First-principles data

[PBE+D3(BJ)] rhombohedral cadmium(II) chloride (space group #166), at 3 GPa: relative volume change = -9.774 %
[r2SCAN meta-GGA] rhombohedral sodium azide (space group #166), at 3 GPa: relative volume change = -8.733 %
[DFT (PBEsol)] chalcopyrite-type LiPN2, at 15 GPa: relative volume change = -8.598 %